[r2SCAN+rVV10] polar Pca2₁ phase of ZrO2 with 12.5 cat.% Gd and compensating vacancies on 3.12% of O sites, (111) film, +2% biaxial strain, one Zr28Gd4O62 SQS (remark: the polar phase is strongly distorted; a more distorted form of the stress-free polar phase is lower): mean polar shift of the anions from ideal fluorite positions = 0.206 Å